Calculated properties

| Formula | Space group | Theory | Mean Bader basin volume V_Bader of C [Å3] | Mean Bader basin volume V_Bader of H [Å3] | Mean Bader basin volume V_Bader of O [Å3] | Mean Bader basin volume V_Bader of Br [Å3] |
|---|---|---|---|---|---|---|
| C12H9BrO | Cc, #9 | r2SCAN+rVV10 | 10.8 | 6.5 | 14.9 | 38.6 |